Computed values

1. AlWNb6 [Pm-3]: PBEsol resistivity at 300 K 44.0 μΩ cm
2. BaZn2InSn [I-4m2], on the lattice of BaAu2InSn: r2SCAN resistivity at 300 K 25.2 μΩ cm
3. Hf2Si [P63/mmc]: PBEsol resistivity at 300 K 34.9 μΩ cm
4. Al4CuRu [R-3m]: r2SCAN (remark: doubtful: the smearing may have much effect on the result) resistivity at 300 K 18.7 μΩ cm